Calculated properties

r2SCAN with HSE06 band edges predicts that a Ba-on-Hf antisite in Ba3F10Hf [Cmcm, #63] (at the chemical potential limit most favorable to the defect) has a defect formation energy of the -1 charge state for E_F at the valence band edge of 6.24 eV and a defect formation energy of the -2 charge state for E_F at the valence band edge of 8.37 eV.